Calculated properties

Q: What does r2SCAN+rVV10 give for a surface O atom (bonded to 2 Si, and to Al of the adsorbate; 1.5 Å below the adsorbate-free surface's top heavy atom) beside intact adsorbed AlEt3 on amorphous SiO2 with 4.1 Si-CH3 per nm² (coverage 0.69 per nm²) (remark: one small patch, and a learned potential made the glass; at best metastable, as a reacted form is lower)?
A: The minimum O–Si bond length is 1.64 Å, the longest O–Si bond length is 1.67 Å and the substrate–adsorbate bond distance d(O–Al) is 2.10 Å.